PBEsol on HSE06 geometries predicts that an O vacancy with added 2 H (charge +4; 1.4 Å into the amorphous Al2O3 from the interface; nearest its centre are O at 1.8 Å, H at 2.2 Å and O at 2.2 Å) in a stack of amorphous Al2O3 on amorphous SiO2 (remark: atoms' shifts narrowly missed their lab check; one small model of the interface; includes a wider rearrangement of the stack; an unsure alignment; the passivant doesn't stay bonded at the defect) has an initial-state O 1s binding-energy shift caused by the defect (one atom 1.8 Å from the defect's centre) of 1.05 eV, an initial-state O 1s binding-energy shift caused by the defect (one atom 2.2 Å from the defect's centre) of 1.63 eV, an initial-state Al 2p binding-energy shift caused by the defect (one atom 2.3 Å from the defect's centre) of 1.86 eV, an initial-state O 1s binding-energy shift caused by the defect (one atom 2.6 Å from the defect's centre) of 3.16 eV, an initial-state Al 2p binding-energy shift caused by the defect (one atom 3.4 Å from the defect's centre) of 2.43 eV and an initial-state O 1s binding-energy shift caused by the defect (one atom 3.5 Å from the defect's centre) of 1.92 eV. PBEsol on HSE06 geometries gives N on O's site with added H (charge 0; 0.7 Å into the amorphous InGaZnO4 from the interface; nearest its centre are N at 0.5 Å, H at 0.5 Å and Zn at 2.1 Å) in a stack of amorphous InGaZnO4 with an amorphous Al2O3 overlayer (remark: atoms' shifts narrowly missed their lab check; one small model of the interface; includes a wider rearrangement of the stack) an initial-state O 1s binding-energy shift caused by the defect (one atom 2.9 Å from the defect's centre) of 0.05 eV, an initial-state O 1s binding-energy shift caused by the defect (one atom 3.0 Å from the defect's centre) of -0.20 eV, an initial-state O 1s binding-energy shift caused by the defect (one atom 3.1 Å from the defect's centre) of 0.11 eV, an initial-state Zn 2p binding-energy shift caused by the defect (one atom 3.1 Å from the defect's centre) of -0.09 eV, an initial-state O 1s binding-energy shift caused by the defect (one atom 3.2 Å from the defect's centre) of 0.01 eV and an initial-state Ga 2p binding-energy shift caused by the defect (one atom 3.4 Å from the defect's centre) of -0.09 eV. PBEsol on HSE06 geometries predicts that interstitial O (charge 0; 3.4 Å into the amorphous HfO2 from the interface; nearest its centre are O at 0.0 Å, O at 1.4 Å and Hf at 2.2 Å) in a stack of amorphous SiO2 with an amorphous HfO2 overlayer (remark: atoms' shifts narrowly missed their lab check; one small model of the interface) has an initial-state O 1s binding-energy shift caused by the defect (one atom 2.6 Å from the defect's centre, the higher in value of 2 sorts there) of 0.10 eV, an initial-state O 1s binding-energy shift caused by the defect (mean over 2 atoms 2.7 Å from the defect's centre) of 0.00 eV, an initial-state O 1s binding-energy shift caused by the defect (one atom 3.1 Å from the defect's centre) of -0.07 eV, an initial-state Hf 4f binding-energy shift caused by the defect (one atom 3.2 Å from the defect's centre) of -0.08 eV, an initial-state Hf 4f binding-energy shift caused by the defect (one atom 3.4 Å from the defect's centre) of 0.01 eV and an initial-state O 1s binding-energy shift caused by the defect (one atom 3.5 Å from the defect's centre) of -0.03 eV. PBEsol on HSE06 geometries gives an O vacancy (charge +2; 2.9 Å into the amorphous HfO2 from the SiO2/HfO2 interface nearest the channel's upper face; nearest its centre are O at 0.2 Å, Hf at 2.2 Å and Hf at 2.2 Å) in a stack of Si(110)/SiO2/HfO2 stack (remark: atoms' shifts narrowly missed their lab check; one small model of the interface; atoms move off their sites; the defect has rebonded away from its first site) an initial-state O 1s binding-energy shift caused by the defect (one atom 3.5 Å from the defect's centre, the 3rd highest in value of 3 sorts there) of 0.18 eV, an initial-state O 1s binding-energy shift caused by the defect (one atom 3.5 Å from the defect's centre, the 2nd highest in value of 3 sorts there) of 0.25 eV, an initial-state O 1s binding-energy shift caused by the defect (one atom 3.5 Å from the defect's centre, the highest in value of 3 sorts there) of 0.34 eV, an initial-state O 1s binding-energy shift caused by the defect (one atom 3.7 Å from the defect's centre) of 0.15 eV and an initial-state Hf 4f binding-energy shift caused by the defect (one atom 3.8 Å from the defect's centre) of 0.18 eV. PBEsol on HSE06 geometries predicts that interstitial H (charge +1; 0.1 Å into the amorphous Al2O3 from the interface; nearest its centre are H at 0.0 Å, O at 1.0 Å and O at 2.1 Å) in a stack of amorphous-Al2O3/β-Ga2O3(-201) stack (remark: atoms' shifts narrowly missed their lab check; one small model of the interface; the glass has partly ordered) has an initial-state O 1s binding-energy shift caused by the defect (one atom 2.7 Å from the defect's centre, the higher in value of 2 sorts there) of 0.69 eV, an initial-state O 1s binding-energy shift caused by the defect (one atom 2.8 Å from the defect's centre) of 0.36 eV, an initial-state Al 2p binding-energy shift caused by the defect (one atom 2.8 Å from the defect's centre) of 0.45 eV, an initial-state O 1s binding-energy shift caused by the defect (one atom 3.2 Å from the defect's centre, the lower in value of 2 sorts there) of 0.38 eV, an initial-state O 1s binding-energy shift caused by the defect (one atom 3.2 Å from the defect's centre, the higher in value of 2 sorts there) of 0.44 eV and an initial-state O 1s binding-energy shift caused by the defect (one atom 3.3 Å from the defect's centre) of 0.40 eV. PBEsol on HSE06 geometries gives an N vacancy (charge +1; 0.4 Å into the amorphous Si4O5N2 from the interface; nearest its centre are O at 0.1 Å, Si at 1.6 Å and Si at 1.8 Å) in a stack of Si4O5N2 on Si(001) (remark: atoms' shifts narrowly missed their lab check; one small model of the interface; atoms move off their sites) an initial-state O 1s binding-energy shift caused by the defect (one atom 2.6 Å from the defect's centre) of 0.75 eV, an initial-state O 1s binding-energy shift caused by the defect (one atom 2.7 Å from the defect's centre) of 0.74 eV, an initial-state N 1s binding-energy shift caused by the defect (one atom 2.7 Å from the defect's centre) of 0.77 eV, an initial-state Si 2p binding-energy shift caused by the defect (one atom 3.0 Å from the defect's centre) of 0.57 eV, an initial-state O 1s binding-energy shift caused by the defect (one atom 3.2 Å from the defect's centre) of 0.42 eV and an initial-state Si 2p binding-energy shift caused by the defect (one atom 3.4 Å from the defect's centre) of 0.46 eV. PBEsol on HSE06 geometries predicts that N on C's site with added H (charge +2; 0.5 Å into the 4H-SiC from the interface; nearest its centre are Si at 1.0 Å, O at 1.1 Å and H at 1.8 Å) in a stack of SiO2/4H-SiC(11-20) stack (remark: atoms' shifts narrowly missed their lab check; one small model of the interface) has an initial-state O 1s binding-energy shift caused by the defect (one atom 2.9 Å from the defect's centre) of 1.33 eV, an initial-state Si 2p binding-energy shift caused by the defect (one atom 3.1 Å from the defect's centre) of 0.94 eV, an initial-state Si 2p binding-energy shift caused by the defect (one atom 3.2 Å from the defect's centre) of 1.08 eV, an initial-state Si 2p binding-energy shift caused by the defect (one atom 3.5 Å from the defect's centre) of 1.53 eV, an initial-state C 1s binding-energy shift caused by the defect (one atom 3.6 Å from the defect's centre) of 0.94 eV and an initial-state O 1s binding-energy shift caused by the defect (one atom 3.6 Å from the defect's centre) of 1.00 eV. PBEsol on r2SCAN geometries gives an O vacancy (4.1 Å into the orthorhombic Hf0.5Zr0.5O2 from the electrode's outer plane that the polarization points towards; nearest its centre are Zr at 2.0 Å, Zr at 2.0 Å and Hf at 2.2 Å) in a stack of orthorhombic-phase Hf0.5Zr0.5O2 layer contacted on both sides by tungsten (001) (remark: atoms' shifts narrowly missed their lab check; one small model of the interface) an initial-state O 1s binding-energy shift caused by the defect (one atom 3.6 Å from the defect's centre) of 0.02 eV, an initial-state O 1s binding-energy shift caused by the defect (one atom 3.7 Å from the defect's centre) of -0.01 eV and an initial-state Hf 4f binding-energy shift caused by the defect (one atom 3.7 Å from the defect's centre) of -0.02 eV.